Crystal; Space group; Theory; Formation energy from the elements [eV per atom]
BiSbTi4O11; Cm; DFT-PBEsol; -2.6